Simulation summary

- diffusion of the pair of substitutional Ru and a vacancy on Ni sites along the (110) twin boundary in MnP-type NiSi: r²SCAN (remark: not checked against measurements) E_seg relative to the same defect in bulk NiSi (negative = bound) -0.57 eV